| crystal | symmetry | case | theory | remark | result |
|---|---|---|---|---|---|
| Ti5Zn4Al | P4/mmm | - | r2SCAN | doubtful | lowest optical phonon at the zone centre (negative if imaginary) 70.76 cm⁻¹ |
| wurtzite magnesium telluride | P63mc, No. 186 | Mo(Mg) defect, 1 in 24 | LDA | - | net spin moment of the cell 3.998 μB; largest spin moment on one atom 2.811 μB |